Relaxed structures from a DFT study of a free-standing (112) film of 8 cation layers cut from tetragonal (P42/nmc) HfO2; indexed on a 3.6 × 3.6 × 5.2 Å cell, at -1.5% biaxial strain, bare

They can include metastable forms, forms that only their symmetry keeps from distorting, and reference structures, such as a clean host or a free molecule. Many lattices were held, and may come from another functional. Learned potentials proposed many of the starting structures, and made any amorphous part.

A film (16 Hf and 32 O atoms), relaxed in r2SCAN+rVV10:
48
Lattice="4.9664 0 0 0 7.1041 0 0 0 28.6" pbc="T T F"
O 1.834 2.072 7.02
O 4.188 5.01 7.39
Hf 2.727 3.738 7.848
O 1.775 5.779 7.833
Hf 2.668 0.531 7.92
O 4.045 2.156 8.022
Hf 0.199 5.473 9.078
O 4.09 0.057 9.391
O 1.33 3.601 9.368
O 1.625 0.826 9.6
Hf 4.937 2.051 9.787
O 3.783 4.023 9.825
O 1.228 5.645 10.926
O 3.642 1.877 11.349
Hf 2.392 4.044 11.369
Hf 2.269 0.302 11.564
O 1.141 2.369 11.663
O 3.484 5.822 11.882
O 0.836 0.227 12.978
Hf 4.772 2.188 13.213
O 3.363 3.695 13.244
O 0.888 4.229 13.399
O 3.376 0.649 13.641
Hf 4.578 5.806 13.567
O 0.894 2.055 14.958
Hf 2.094 4.003 15.034
O 3.372 5.579 15.201
Hf 2.287 0.518 15.387
O 0.88 6.112 15.357
O 3.319 2.477 15.624
O 0.997 3.986 16.717
O 3.62 0.335 16.938
Hf 4.749 2.403 17.04
O 1.153 0.825 17.25
Hf 4.872 5.766 17.228
O 3.706 4.165 17.672
Hf 2.447 0.652 18.813
O 1.294 5.785 18.775
O 4.096 1.882 19.002
O 1.595 2.646 19.204
O 3.807 6.207 19.234
Hf 2.676 4.332 19.519
O 1.555 0.548 20.579
Hf 0.178 2.174 20.68
O 4.251 4.03 20.768
Hf 0.237 6.069 20.752
O 1.696 4.792 21.206
O 4.312 0.633 21.58
